Simulation summary

Q: What does r2SCAN give for monoclinic intermetallic Cu$_{2}$PdSn (P2$_{1}$/m) (+1% biaxial strain in the (001) plane)?
A: The volume is 14.9 Å³/atom.

Task: estimate the MACE-MPA-0 (machine-learned potential) result for orthorhombic lanthanum tantalum oxide (La$_{3}$TaO$_{7}$) (Cmmm) (+0.5% biaxial strain in the (001) plane).
Answer: volume 15.7 Å³/atom

Q: What does WC give for tetragonal In$_{4}$AlPSb$_{4}$ (P4mm)?
A: The density of states within about 0.2 eV of the Fermi level is 0.452 states/eV per atom.

Q: What does AM05 give for tetragonal Cs$_{2}$SnBr$_{4}$Cl$_{2}$ (I4/mmm)?
A: The computed band gap is 1.46 eV.

Q: What does vdW-DF-cx give for orthorhombic intermetallic TaMo$_{5}$ (Cmmm) (-1% biaxial strain in the (001) plane) (remark: doubtful: the average over energy may be far from the value at the Fermi level itself, and can even change the other way)?
A: The density of states within about 0.2 eV of the Fermi level is 0.536 states/eV per atom.

Q: What does PBEsol give for tetragonal calcium copper oxide (CaCuO$_{2}$) (P4/mmm)?
A: The lattice constant a is 3.825 Å, the lattice constant c is 3.152 Å, the density is 4.885 g/cm³ and the mean distance to the nearest neighbour is 2.054 Å.
Experiment gives it a = 3.85, c = 3.16 Å (tetragonal).

Task: estimate the MACE-MPA-0 (machine-learned potential) result for cubic strontium barium titanium oxide (SrBaTi$_{2}$O$_{6}$) (Fm-3m).
Answer: formation energy -3.25 eV/atom

Task: estimate the PBEsol result for CsCl-type LaZn (remark: without LO-TO splitting).
Answer: highest zone-center phonon frequency 122 cm-1